{"compound": "rhombohedral ReK₂Cl₃Br₃", "space_group": "#160", "system": "+3% [0001]/[11̄00] shear strain", "method": "MACE-MPA-0 (machine-learned potential)", "E_strain [meV atom⁻¹]": -2.436, "shear stress [GPa]": 0.217}
{"compound": "monoclinic Zn₂HgCd₂S₅", "space_group": "#8", "system": "+1% strain along [010], no Poisson relaxation", "method": "PBE", "E_strain [meV atom⁻¹]": 0.539, "uniaxial tensile stress (negative in compression) [GPa]": 0.904}
{"compound": "monoclinic Pb₆S₃SeTe₂", "space_group": "#12", "system": "(100) biaxial strain, ε = -0.5%", "method": "PBE", "E_strain [meV atom⁻¹]": 0.425, "avg. in-plane stress (+ = tension) [GPa]": -0.454}
{"compound": "rhombohedral AlCu₇", "space_group": "#166", "system": "(112̄0) biaxial strain, ε = -0.8%", "method": "PET-MAD-S 1.6 (machine-learned potential)", "E_strain [meV atom⁻¹]": 1.226, "avg. in-plane stress (+ = tension) [GPa]": -2.072}
{"compound": "rhombohedral Al₂PAs", "space_group": "#160", "system": "(0001) in-plane biaxial strain of -3%, no out-of-plane cell relaxation", "method": "GFN1-xTB (tight binding)", "E_strain [meV atom⁻¹]": 21.97, "avg. in-plane stress (+ = tension) [GPa]": -5.882}
{"compound": "trigonal Al₃CuPt", "space_group": "#156", "system": "(0001) biaxial strain, ε = +2%", "method": "PET-OMAD-S (machine-learned potential)", "E_strain [meV atom⁻¹]": 9.109, "avg. in-plane stress (+ = tension) [GPa]": 4.652}
{"compound": "defect chalcopyrite mercury thiogallate", "system": "under uniaxial strain of +2% in the [001] direction", "method": "CHGNet 0.3.0 (machine-learned potential)", "E_strain [meV atom⁻¹]": 0.412, "uniaxial tensile stress (negative in compression) [GPa]": 0.324}
{"compound": "orthorhombic Ni₄Co₂FeMn", "space_group": "#25", "system": "(010) biaxial strain, ε = -0.5%", "method": "MEAM (force field)", "E_strain [meV atom⁻¹]": 0.393, "avg. in-plane stress (+ = tension) [GPa]": -1.129}
{"compound": "Li2PbMgP2O8", "space_group": "P-3", "system": "+0.8% uniaxial strain along [11-20]", "method": "PBE", "E_strain [meV atom⁻¹]": 0.267, "uniaxial tensile stress (negative in compression) [GPa]": 1.015}
{"compound": "orthorhombic NbTaAsP", "space_group": "#25", "system": "under uniaxial strain of -0.8% in the [010] direction", "method": "PET-OMAD-S (machine-learned potential)", "E_strain [meV atom⁻¹]": 0.607, "uniaxial tensile stress (negative in compression) [GPa]": -1.448}
{"compound": "monoclinic Zn₂MgO₃", "space_group": "#8", "system": "under uniaxial strain of +1.6% in the [100] direction", "method": "PET-OMat-S (machine-learned potential)", "E_strain [meV atom⁻¹]": 1.209, "uniaxial tensile stress (negative in compression) [GPa]": 1.965}
{"compound": "monoclinic SnGeSSe", "space_group": "#6", "system": "+1.5% [010]/[100] shear strain", "method": "rev-vdW-DF2", "E_strain [meV atom⁻¹]": 0.666, "shear stress [GPa]": 0.594}